At the HSE06 on r2SCAN+rVV10 geometries level, ZrO₂ (Pca2₁) doped with Ce at 12.5% of the cation sublattice ((111) film at +2% biaxial strain, one quasi-random Zr28Ce4O64 cell, lowest unconstrained path found for polarization reversal in 32 formula units) (remark: not checked against measurements; its saddle is one of uniform reversal) shows a ΔEsw (switching barrier) of 10.6 meV per formula unit. At the HSE06 on r2SCAN+rVV10 geometries level, polar o-ZrO₂ co-doped on the cation sublattice with Sc (3.12%) and V (3.12%) (stress-free, one quasi-random Zr30ScVO64 cell, uniform polarization reversal through the tetragonal structure) (remark: not checked against measurements; probably an upper bound) shows a ΔEsw (switching barrier) of 23.8 meV per formula unit.